DFT results

r²SCAN+rVV10 predicts that the band of the antisymmetric Hf-Cl stretch of Cl bonded to Hf (one mode per cell) at the reacting site before the step O-HfCl3* + NH3 → O-HfCl2(NH2)* + HCl (earlier: HfCl4 binds at O-H and loses Cl as HCl) on α-cristobalite SiO2(101) with 4.9 single silanols per nm² (1.6 nm² cell) (remark: such values missed their lab check in r2SCAN+rVV10; less sure, as it couples to atoms that were held) has a harmonic wavenumber of 356 1/cm and a harmonic freq. (deuterated, H → D) of 353 1/cm. r²SCAN+rVV10 gives a gain peak (mostly the Si-H stretch of SiH bonded to Ge and two Si) in the infrared difference spectrum (after less before, reacting groups only, field normal to the surface, 20 cm-1 line width) of the step Cl* + H* → HCl(g) (with one atom from each of two neighbouring top atoms that aren't dimerised (SiH-Cl and GeH-H); each site atom also has an outer H) on Si(001)-2×1 with all other surface sites capped by H (A_cell = 2.4 nm²) (remark: the product may have lower forms) a harmonic wavenumber of 2161 1/cm. rev-vdW-DF2 gives the band of the W-O stretch of O bonded to W (mixed with the bend of OH bonded to two Hf; one mode per cell) at the reacting site after the step O-H* + WF6 → O-WF5* + HF on HfO2(-111) (monoclinic, hydroxylated, terminal OH 2.3/nm², bridging OH 2.3/nm²) (A_cell = 1.3 nm²) (remark: such values missed their lab check in r2SCAN+rVV10; the product may have lower forms) a harmonic wavenumber of 964 1/cm. rev-vdW-DF2 gives the band of the skeletal bend at N bonded to two C and Hf (mixed with the skeletal bend at Hf bonded to Ge and three N; torsion of CH3 bonded to N; one mode per cell) at the reacting site after the step Ge-H* + Hf(NMe2)4 → Ge-Hf(NMe2)3* + HNMe2 on H-passivated Ge(100)-2×1 surface made up of H–Ge–Ge–H dimers (A_cell = 1.3 nm²) (remark: the product may have lower forms) a harmonic wavenumber of 289 1/cm. GGA-PBEsol predicts that the band of the antisymmetric Si-Cl stretch of Cl bonded to Si (mixed with the skeletal bend at Si bonded to three Cl and O; 2 modes per cell) at the reacting site after the step O-H* + SiCl4 → O-SiCl3* + HCl on hydroxylated α-Al2O3(0001) with a bridging OH density of 15.3 nm⁻² (A_cell = 1.4 nm²) (remark: such values missed their lab check in r2SCAN+rVV10; the product may have lower forms; less sure, as it couples to atoms that were held) has an intensity-weighted ⟨ν̃_harm⟩ of 527 1/cm. PBEsol at r²SCAN's lattice predicts that a pair made of an interstitial H atom and Si incorporated on the Hf sublattice (H_i–Si_Hf) in ordered Hf0.5Zr0.5O2 (Pc, monoclinic) (polar orthorhombic phase, Hf and Zr in alternate (001) planes, charge +1, C1 symmetry, local vibrational mode: the highest of 2, mainly a stretch of O-H) (remark: the structure may be metastable in r2SCAN) has a harmonic wavenumber of 3221 1/cm. r²SCAN+rVV10 predicts that the band of the antisymmetric Si-N stretch of NH bonded to two Si (mixed with the bend of NH bonded to two Si; one mode per cell) on amorphous Si3N4 with 4.3 F and 4.3 NH per nm² (A_cell = 1.2 nm²) (remark: such values missed their lab check in r2SCAN+rVV10; one small patch, and a learned potential made the glass) has a harmonic wavenumber of 959 1/cm. HSE06 at r²SCAN's lattice gives a pair made of an interstitial O atom and N incorporated on the C sublattice (O_i–N_C) in 4H-silicon carbide (4H polytype, charge +1, Cs symmetry, local vibrational mode: the highest of 2, an asymmetric C-O-Si stretch) a harmonic wavenumber of 1297 1/cm.